Computed values

Task: estimate the r2SCAN with the gap of HSE06, with independent particles result for Ca1 Lu1 O6 Pb1 Ta1 (space group P21, monoclinic) (gap: HSE06, wavelength: 193, period: 100, width: 30, height: 150).
Answer: film's refractive index n at 193 nm 2.64 and film's extinction coefficient k at 193 nm 1.39

Q: What does r2SCAN+rVV10 give for Bi4 K8 Sn1 (space group Fd-3m, cubic)?
A: The density is 3.74 g/cm³, the energy above competing phases is -26 meV/atom and the cohesive energy is 2.13 eV/atom.

Q: What does harmonic phonons (r2SCAN+U, with PBEsol+U's Born charges) give for F6 Fe1 Ni2 (space group P42/mnm, tetragonal)?
A: The lowest optical phonon at Γ (negative if imaginary) by r2SCAN+U is 61 cm⁻¹, the highest phonon at Γ without the LO shift by r2SCAN+U is 527 cm⁻¹, the lowest phonon among the waves that double the cell (negative if imaginary) by r2SCAN+U is 51 cm⁻¹, the most imaginary phonon (negative, or 0 if there is none) by r2SCAN+U is 0 cm⁻¹, the top of the phonon spectrum by r2SCAN+U is 542 cm⁻¹ and the mean phonon frequency by r2SCAN+U is 281 cm⁻¹.

Task: estimate the r2SCAN+rVV10 result for CrO3 (space group Pnma).
Answer: magnetic moment 0.0 μB/atom